* LuSc3Nb4Si4 [I4mm]: hybrid DFT (HSE06) (remark: doubtful: it includes the strain energy of another functional's geometry) alloy formation enthalpy from the P4/nmm parent compounds ScNbSi and LuNbSi 4.429 meV per atom